Simulation summary

crystal; space group; system; method; remark; result
VMo3B4; Cmc21; Cmc21 order with 40% unlike pairs; HSE; doubtful: it includes the strain energy of another functional's geometry; energy relative to the Pm order 4.907 meV/atom
perovskite SrBiO3; -; (010) in-plane biaxial strain of +1.5%; PET-OMAD-S (machine-learned potential); -; "energy relative to the unstrained cell 3.762 meV/atom; mean in-plane stress, positive in tension 2.590 GPa"
Ba3SrGe2O6; P-3m1; +2% biaxial strain in the (10-10) plane, other dimensions held; GGA-PBEsol; -; "hole mass (harmonic mean over directions) 0.972 m_e; energy relative to the unstrained cell 6.434 meV/atom; mean in-plane stress, positive in tension 2.653 GPa"
C5Cl3MnO5Sn; P21/c; (001) in-plane biaxial strain of +1%; HSE; -; computed smallest direct gap 4.685 eV